compound & system & functional & remark & result \\
\hline
As + Zr system (two neutral atoms in free space) & lowest electronic state found, the interaction energy over the bare nuclei's repulsion & scalar-relativistic r2SCAN & not checked against measurements & interatomic screening function at 0.7 Å separation 0.0232; interatomic screening function at 0.8 Å separation 0.0161; interatomic screening function at 0.9 Å separation 0.0116 \\
an isolated pair of neutral B and Ba atoms & lowest electronic state found, the interaction energy over the bare nuclei's repulsion & scalar-relativistic r2SCAN & not checked against measurements & interatomic screening function at 0.15 Å separation 0.340; interatomic screening function at 0.2 Å separation 0.263; interatomic screening function at 0.25 Å separation 0.204; interatomic screening function at 0.3 Å separation 0.161; interatomic screening function at 0.35 Å separation 0.131; interatomic screening function at 0.4 Å separation 0.109 \\
an isolated pair of neutral O and Ne atoms & lowest electronic state found, the interaction energy over the bare nuclei's repulsion & scalar-relativistic r2SCAN & not checked against measurements & interatomic screening function at 1.3 Å separation 0.00535; interatomic screening function at 1.4 Å separation 0.00460; interatomic screening function at 1.5 Å separation 0.00388; interatomic screening function at 1.6 Å separation 0.00266; interatomic screening function at 1.8 Å separation 0.00120; interatomic screening function at 2 Å separation 0.000510 \\
an isolated pair of neutral Pd and Cs atoms & lowest electronic state found, the interaction energy over the bare nuclei's repulsion & scalar-relativistic r2SCAN & not checked against measurements & interatomic screening function at 1.4 Å separation 0.00168; interatomic screening function at 1.5 Å separation 0.00112; interatomic screening function at 1.6 Å separation 0.000727; interatomic screening function at 1.8 Å separation 0.000251; interatomic screening function at 2 Å separation 2.16e-05; interatomic screening function at 2.2 Å separation -8.05e-05 \\